Computed values

compound	symmetry	method	r2SCAN refractive index	r²SCAN-calculated refractive index anisotropy Δn
Ho2 O2 Te1	I4/mmm	r2SCAN, on the structure from r2SCAN, of the electrons alone, at long wavelengths	2.523	0.312